Calculations on cubic Mg3HgTe4 (space group P-43m) with r²SCAN yield a volume of 34.2 Å³/atom.
With r²SCAN, we obtain for tetragonal Pd15PtCd4 (space group P4/mmm) a volume of 15.7 Å³/atom.